Calculated properties

Pca2₁ Hf₀.₅Zr₀.₅O₂ with 6.25% Lu on cation sites, compensated by vacancies on 1.56% of O sites, (001) thin film under 0% biaxial strain, one quasirandom Hf₁₅Zr₁₅Lu₂O₆₃ supercell by r²SCAN+rVV10 → effective coordination number of Lu 6.3, mean bond length at Lu sites 2.217 Å, effective coordination number of Hf 6.7, mean bond length at Hf sites 2.131 Å, effective coordination number of Zr 6.6, mean bond length at Zr sites 2.142 Å
freestanding (112)-oriented tetragonal HfO₂ (P42/nmc) thin film with a thickness of 8 cation layers, indexed in a 3.6 × 3.6 × 5.2 Å basis, double-sided HCl adsorption, 3 per side per 36 Å² cell by one-shot HSE06 on r²SCAN+rVV10 orbitals and geometries (remark: not checked against measurements; it may have no barrier to the lower form; sensitive to the arrangement of H; only metastable; the k-mesh can miss a band edge) → E_vac − E_VBM averaged over both surfaces 8.74 eV, mean electron affinity of the two faces 3.54 eV, calculated energy gap (counting any surface states) 5.21 eV